Simulation summary

- ScCo2NiC [P4/mmm, tetragonal], neutral antisite cobalt on the scandium sublattice (Co_Sc), 30-atom cell, μi = μi(pure element): SOGGA (remark: doubtful: it includes the strain energy of another functional's geometry) formation energy 3.0 eV
- WSeTe [Pmmn], sheet, 1 layer: optB86b-vdW electron affinity 3.8 eV
- Pt4PdZn5 [P4/mmm], (101) surface, 11.2 Å film: PBEsol density of states within about 0.2 eV of the Fermi level 0.293 states/eV per atom
- SrPb2O2Cl2 [C2/m, monoclinic], 2D form, 1L nanosheet: r2SCAN ionization energy 6.4 eV
- NbWSiC3 [P3m1, trigonal], neutral tungsten vacancy (V_W), 24-atom cell, μi = μi(pure element): r2SCAN-L (remark: doubtful: it includes the strain energy of another functional's geometry) formation energy 2.6 eV
- Ti5Al2C3 MAX phase, substitutional palladium on the aluminum site (Pd_Al), 1-in-8 replacement: r2SCAN lattice constant a 3.058 Å, lattice constant c 48.57 Å, mean distance from the doped site to its 12 nearest neighbours 2.970 Å, change in volume per atom -0.274 %
- K2NaInI4 [P2/m], neutral I-on-In antisite, 32-atom cell: DD-RSH-CAM calculated gap between filled and empty levels 2.647 eV
- Pt4In [Imma, orthorhombic], (001) surface, 20.8 Å slab: HISS density of states within about 0.2 eV of the Fermi level 0.448 states/eV per atom
- LaAg2O4 [I41/a, tetragonal], neutral lanthanum vacancy (V_La), 28-atom cell, μi = μi(pure element): MACE-MPA-0 (machine-learned potential) formation energy 10.9 eV
- tetragonal BaWO4, substitutional selenium on the oxygen site (Se_O), 6.25% Se doping: r2SCAN+rVV10 calculated widest gap near the Fermi level 3.525 eV, calculated gap between filled and empty levels 3.525 eV
- Li3Hg2In3S8 [P-4]: r2SCAN bulk modulus 44 GPa
- Zn4S2SeTe [Pmm2, orthorhombic], neutral antisite selenium on the tellurium sublattice (Se_Te), 32-atom simulation cell: r2SCAN mean outward shift of the defect site's first shell of neighbours -0.129 Å, largest shift of a host atom 0.132 Å